Simulation summary

We ran PBE on LiGaO₂ (P4/mmm, #123) and found that its energy relative to the Pna21 structure is 229.7 meV/atom.

When alpha-ZnCl₂ is calculated with r2SCAN+D3(BJ) (remark: doubtful: it includes the strain energy of another functional's geometry), the energy relative to the Pna21 structure is -1.75 meV/atom.